DFT results

Crystal  Case  Functional  Remark  Hf 4f7/2 binding energy (referenced to the vacuum level of the adsorbate-free surface, calibrated to one measured line) [eV]
bare monoclinic HfO2(001)  surface Hf atom (bonded to 4 O, and to Cl of the adsorbate; 0.9 Å below the adsorbate-free surface's top heavy atom) beside intact adsorbed SiMe3Cl, coverage 0.95 per nm²  HSE06 ΔSCF on r2SCAN+rVV10 geometries  its lab check passed, but had no case like this; the surface is metastable, as it has a lower form; its calibration, in a metal, may not carry over; at best metastable, as a reacted form is lower; a bond of the surface opens; less sure for a transition metal in a compound  22.38